At the transition-state theory on ωB97M-V//r²SCAN+rVV10 level, the reaction C4H10O3P* + H2O → BuPO3H2 + OH* at a full inhibitor layer of butylphosphonic acid (bound by BuPO3H2 + OH* → PC4H10O3* + H2O; 4.5 per nm²) on hydroxylated monoclinic ZrO2(-111), with 4.5 bridging OH per nm² (1.33 nm² cell, gas at 10 Pa) (remark: r2SCAN+rVV10 missed its lab check on layers' densities and losses; a higher saddle may lie on the way; the reference surface relaxed to a lower form) shows an Arrhenius activation energy of the reaction from the adsorbed state at 250 °C of 0.80 eV, a base-10 logarithm of the unimolecular rate constant from the adsorbed state in s⁻¹ at 250 °C of 4.2, a log10 of the reverse rate constant in s⁻¹ at 250 °C of 12.6 and a base-10 logarithm of the reactive sticking coefficient, 250 °C of -14.8.
According to transition-state theory on r²SCAN+rVV10, the reaction HfCp(NMe2)3 → C11H22HfN3* + H* (by C-H scission; HfCp(NMe2)3 = (cyclopentadienyl)tris(dimethylamido)hafnium) at a full inhibitor layer of butanal (bound by butanal → C4H7O* + ½ H2; 4.0 per nm²) on clean tungsten (110) surface (10 Pa gas pressure, 1.48 nm² cell) (remark: not checked against measurements; with estimated vibrations) has an Arrhenius activation energy of the reaction from the adsorbed state at 250 °C of 1.79 eV, a log₁₀ of the Arrhenius prefactor for the surface reaction starting from the adsorbed state, in s⁻¹, at 250 °C of 8.2, a base-10 logarithm of the unimolecular rate constant from the adsorbed state in s⁻¹ at 250 °C of -9.1 and a base-10 logarithm of the reactive sticking coefficient, 250 °C of -22.5.
At the transition-state theory on optB88-vdW//r²SCAN+rVV10 level, the reaction Ru(dmbd)(CO)3 → Ru(dmbd)(CO)2* + CO (Ru(dmbd)(CO)3 = tricarbonyl(2,3-dimethylbutadiene)ruthenium) at a full inhibitor layer of (dimethylamino)trimethylsilane (bound by SiMe3(NMe2) + H* → SiC3H9* + C2H7N; 0.7 per nm²) on SiOCH model surface of methylated a-SiO2 (2.8 Si-CH3/nm², 1.4 OH/nm²) (10 Pa gas pressure, 1.45 nm² cell) (remark: not checked against measurements; from a constrained structure, not a true saddle; one patch of a glass that a learned potential made; the slab may have a lower form; with estimated vibrations) shows an Arrhenius activation energy of the reaction from the adsorbed state at 250 °C of 1.81 eV, a base-10 logarithm of the unimolecular rate constant from the adsorbed state in s⁻¹ at 250 °C of -4.5 and a base-10 logarithm of the reactive sticking coefficient, 250 °C of -16.4.
According to transition-state theory on optB88-vdW//r²SCAN+rVV10, the reaction O-H* + GaMe3 → O-GaMe2* + CH4 (GaMe3 = trimethylgallium) on amorphous HfO2 with 6.7 OH per nm² (1.19 nm² cell, gas at 10 Pa) (remark: r2SCAN+rVV10 missed its lab check on sticking probabilities; one patch of a glass that a learned potential made) has an Arrhenius activation energy of the reaction from the adsorbed state at 250 °C of 0.43 eV, a base-10 logarithm of the unimolecular rate constant from the adsorbed state in s⁻¹ at 250 °C of 8.0, a log10 of the reverse rate constant in s⁻¹ at 250 °C of -5.4 and a base-10 logarithm of the reactive sticking coefficient, 250 °C of -1.0.
At the transition-state theory on optB88-vdW//r²SCAN+rVV10 level, the reaction O-H* + MoCl5 → O-MoCl4* + HCl at a full inhibitor layer of aniline (bound by aniline + OH* → C6H6N* + H2O; 4.2 per nm²), less one molecule per cell, on Cu2O(100) model of the Cu native oxide, with 5.6 bridging OH sites per nm² (10 Pa gas pressure, 1.43 nm² cell) (remark: not checked against measurements; an unconfirmed saddle; the adsorbed precursor is ionized, so this holds only at about one per cell; with estimated vibrations) shows an Arrhenius activation energy of the reaction from the adsorbed state at 400 °C of 1.17 eV and a base-10 logarithm of the unimolecular rate constant from the adsorbed state in s⁻¹ at 400 °C of 2.9.
According to transition-state theory on ωB97M-V//r²SCAN+rVV10, the reaction [C6H5S]* + Mo(CO)6 → [C6H5S]Mo(CO)5* + CO at a full inhibitor layer of benzenethiol (bound by PhSH + NH2* → C6H5S* + NH3; 3.4 per nm²) on a-Si3N4 surface bearing 4.3 NH2 groups and 4.3 NH groups per nm² (10 Pa gas pressure, 1.16 nm² cell) (remark: not checked against measurements; an unconfirmed saddle; its edge-sharing tetrahedra may be unusually reactive; one patch of a glass that a learned potential made; the slab has a lower form; with estimated vibrations) has an Arrhenius activation energy of the reaction from the adsorbed state at 250 °C of 2.74 eV, a base-10 logarithm of the unimolecular rate constant from the adsorbed state in s⁻¹ at 250 °C of -14.2, a log10 of the reverse rate constant in s⁻¹ at 250 °C of 4.3 and a base-10 logarithm of the reactive sticking coefficient, 250 °C of -26.4.
According to transition-state theory on r²SCAN+rVV10, the reaction HfCp2Cl2 → Hf(C5H5)2Cl* + Cl* (HfCp2Cl2 = dichlorobis(cyclopentadienyl)hafnium) at a full inhibitor layer of aniline (bound by aniline → C6H6N* + ½ H2; 1.9 per nm²), less one molecule per cell, on clean ruthenium (0001) surface (10 Pa gas pressure, 1.57 nm² cell) (remark: not checked against measurements; an unconfirmed saddle; with estimated vibrations) has an Arrhenius activation energy of the reaction from the adsorbed state at 250 °C of 0.06 eV, a log₁₀ of the Arrhenius prefactor for the surface reaction starting from the adsorbed state, in s⁻¹, at 250 °C of 13.1, a base-10 logarithm of the unimolecular rate constant from the adsorbed state in s⁻¹ at 250 °C of 12.5, a log10 of the reverse rate constant in s⁻¹ at 250 °C of 6.9 and a base-10 logarithm of the reactive sticking coefficient, 250 °C of 0.0.
According to transition-state theory on r²SCAN+rVV10, the reaction MoO2Cl2 → MoO2Cl* + Cl* at a full inhibitor layer of (diethylamino)trimethylsilane (bound by SiMe3(NEt2) → C4H10N* + SiC3H9*; 1.3 per nm²) on bare Mo(110) (1.54 nm² cell, gas at 10 Pa) (remark: not checked against measurements; a lower path may exist; from a constrained structure, not a true saddle; the inhibitors move aside, over an unknown barrier; the top may be a constrained point on the way into the layer; with estimated vibrations) has an Arrhenius activation energy of the reaction from the adsorbed state at 400 °C of 0.87 eV, a log₁₀ of the Arrhenius prefactor for the surface reaction starting from the adsorbed state, in s⁻¹, at 400 °C of 13.9, a base-10 logarithm of the unimolecular rate constant from the adsorbed state in s⁻¹ at 400 °C of 7.4, a log10 of the reverse rate constant in s⁻¹ at 400 °C of -15.0 and a base-10 logarithm of the reactive sticking coefficient, 400 °C of -1.0.
According to transition-state theory on r²SCAN+rVV10, the reaction [C4H9S]* + MoCl5 → Cl* + [C4H9S]MoCl4* at a full inhibitor layer of butanethiol (bound by BuSH → C4H9S* + ½ H2; 5.6 per nm²) on clean TiN(100) (10 Pa gas pressure, 1.78 nm² cell) (remark: not checked against measurements; from a constrained structure, not a true saddle; the adsorbed precursor is ionized, so this holds only at about one per cell; the reference layer relaxed to a lower form; the top may be a constrained point on the way into the layer; with estimated vibrations) has an Arrhenius activation energy of the reaction from the adsorbed state at 400 °C of 1.97 eV, a log₁₀ of the Arrhenius prefactor for the surface reaction starting from the adsorbed state, in s⁻¹, at 400 °C of 11.3, a base-10 logarithm of the unimolecular rate constant from the adsorbed state in s⁻¹ at 400 °C of -3.5 and a log10 of forward reaction events per site per second at 400 °C, disregarding the reverse reaction of -9.7.
At the transition-state theory on optB88-vdW//r²SCAN+rVV10 level, the reaction [C2H5O]* + MoO2Cl2 → Cl* + [C2H5O]MoO2Cl at a full inhibitor layer of ethanol (bound by EtOH → C2H5O* + ½ H2; 4.7 per nm²) on clean copper (111) surface (10 Pa gas pressure, 1.48 nm² cell) (remark: not checked against measurements; a higher saddle may lie on the way; with estimated vibrations) shows an Arrhenius activation energy of the reaction from the adsorbed state at 400 °C of 0.68 eV, a base-10 logarithm of the unimolecular rate constant from the adsorbed state in s⁻¹ at 400 °C of 8.1, a log10 of the reverse rate constant in s⁻¹ at 400 °C of 10.8 and a base-10 logarithm of the reactive sticking coefficient, 400 °C of 0.0.
At the transition-state theory on rev-vdW-DF2//r²SCAN+rVV10 level, the reaction O-H* + SiMe2(C2H4CF3)(NMe2) → O-SiMe2(C2H4CF3)* + HNMe2 (SiMe2(C2H4CF3)(NMe2) = (dimethylamino)dimethyl(3,3,3-trifluoropropyl)silane) on amorphous Al2O3 with 7.2 OH/nm² (10 Pa gas pressure, 1.11 nm² cell) (remark: this method missed its lab check on sticking probabilities; a higher saddle may lie on the way; one patch of a glass that a learned potential made; the saddle covers only part of the step; the slab has a lower form) shows an Arrhenius activation energy of the reaction from the adsorbed state at 250 °C of 0.77 eV, a base-10 logarithm of the unimolecular rate constant from the adsorbed state in s⁻¹ at 250 °C of 4.0, a log10 of the reverse rate constant in s⁻¹ at 250 °C of 12.6 and a base-10 logarithm of the reactive sticking coefficient, 250 °C of -6.7.
According to transition-state theory on HSE06-D3(BJ)//r²SCAN+rVV10, the reaction O-H* + Ru(acac)3 → O-Ru(acac)2* + Hacac (Ru(acac)3 = tris(acetylacetonato)ruthenium) on amorphous TiO2 with 4.1 OH per nm² (1.46 nm² cell, gas at 10 Pa) (remark: r2SCAN+rVV10 missed its lab check on sticking probabilities; a lower, reacted state exists; one patch of a glass that a learned potential made; the saddle covers only part of the step) has an Arrhenius activation energy of the reaction from the adsorbed state at 250 °C of 1.29 eV, a base-10 logarithm of the unimolecular rate constant from the adsorbed state in s⁻¹ at 250 °C of -0.1, a log10 of the reverse rate constant in s⁻¹ at 250 °C of 2.7 and a base-10 logarithm of the reactive sticking coefficient, 250 °C of -5.3.